Calculated properties

With r²SCAN, we obtain for heavily doped ZnSe (F-43m) with 1.56% substitution of Zn by Na ([Na] = 3.4×10²⁰ cm⁻³) (periodic array of neutral dopants, at the undoped r2SCAN lattice) (remark: the same calculation in HSE06 missed its lab check) a change in conductivity effective mass on including SOC (pristine host, rigid-band model, same hole density) of 15 %.
Calculations on GaN (hexagonal, P63mc) with 6.25% Ti occupancy on the Ga site (2.7×10²¹ cm⁻³) (periodic array of neutral dopants, at the undoped r2SCAN lattice, site symmetry m) with r²SCAN (remark: the same calculation in HSE06 missed its lab check; another form is close in energy, and other methods may prefer it; dopant states pin the Fermi level, so the carrier count is an estimate) yield a spin–orbit coupling (SOC) correction to the optical mass for rigid-band filling of the pure host to the same electron density of 0.0 %.
With r²SCAN, we obtain for heavily doped InSb (F-43m) with 3.12% substitution of In by Si ([Si] = 4.5×10²⁰ cm⁻³) (periodic array of neutral dopants, at the undoped r2SCAN+rVV10 lattice) (remark: the same calculation in HSE06 missed its lab check) a spin–orbit coupling (SOC) correction to the optical mass for rigid-band filling of the pure host to the same electron density of -1 %.
With r²SCAN, we obtain for InAlP₂ (P-4m2) with 6.25% of the P sites occupied by Ge (1.4×10²¹ cm⁻³) (ordered alloy, periodic array of neutral dopants, at the undoped r2SCAN lattice) (remark: the same calculation in HSE06 missed its lab check) a change in conductivity effective mass on including SOC (pristine host, rigid-band model, same hole density) of 4 %.
Calculations on InN (hexagonal, P63mc) with 6.25% Te occupancy on the N site (2.0×10²¹ cm⁻³) (periodic array of neutral dopants, at the undoped r2SCAN lattice) with r²SCAN (remark: the same calculation in HSE06 missed its lab check) yield a spin–orbit coupling (SOC) correction to the optical mass for rigid-band filling of the pure host to the same electron density of 0.0 %.
With r²SCAN, we obtain for InN:Si (P6₃mc) with [Si] = 4.5×10²⁰ cm⁻³ (1.39% of In sites) (periodic array of neutral dopants, at the undoped r2SCAN lattice) (remark: the same calculation in HSE06 missed its lab check) a spin–orbit coupling (SOC) correction to the optical mass for rigid-band filling of the pure host to the same electron density of 0.0 %.
Calculations on Zn2SnO4 (P4122) with W on 12.5% of the Zn sites (3.1×10²¹ cm⁻³) (periodic array of neutral dopants, site beside 6 O, at the undoped r2SCAN lattice, site symmetry 2) with r²SCAN (remark: the same calculation in HSE06 missed its lab check) yield a spin–orbit coupling (SOC) correction to the optical mass for rigid-band filling of the pure host to the same electron density of 0.0 %.
Calculations on γ-InSe (R3m) doped with Br on 3.12% of the Se sites (5.3×10²⁰ cm⁻³) (bulk layered crystal, periodic array of neutral dopants, site beside 3 In (in its layer's upper half, along z), at the undoped r2SCAN+rVV10 lattice, site symmetry 3m) with r2SCAN on r2SCAN+rVV10 geometries (remark: the same calculation in HSE06 missed its lab check; another form is close in energy, and other methods may prefer it) yield a spin–orbit coupling (SOC) correction to the optical mass for rigid-band filling of the pure host to the same electron density of 1 %.
Calculations on InAlP2 (P-4m2) with Be on 3.12% of the Al sites (3.4×10²⁰ cm⁻³) (ordered alloy, periodic array of neutral dopants, at the undoped r2SCAN lattice) with r²SCAN (remark: the same calculation in HSE06 missed its lab check) yield a change in conductivity effective mass on including SOC (pristine host, rigid-band model, same hole density) of 3 %.
Calculations on the Ia-3 phase of In₂O₃ with molybdenum incorporated at 1.56% of its indium sites (4.8×10²⁰ dopants per cm³) (periodic array of neutral dopants, site beside 6 O, at the undoped r2SCAN lattice, site symmetry -3) with r²SCAN (remark: the same calculation in HSE06 missed its lab check; another form is close in energy, and other methods may prefer it; dopant states pin the Fermi level, so the carrier count is an estimate) yield a spin–orbit coupling (SOC) correction to the optical mass for rigid-band filling of the pure host to the same electron density of 0.0 %.
Calculations on γ-InSe (R3m) with As on 2% of the Se sites (3.4×10²⁰ cm⁻³) (bulk layered crystal, periodic array of neutral dopants, site beside 3 In (in its layer's lower half, along z), at the undoped r2SCAN+rVV10 lattice, site symmetry 3m) with r2SCAN on r2SCAN+rVV10 geometries (remark: the same calculation in HSE06 missed its lab check; another form is close in energy, and other methods may prefer it) yield a change in conductivity effective mass on including SOC (pristine host, rigid-band model, same hole density) of 1 %.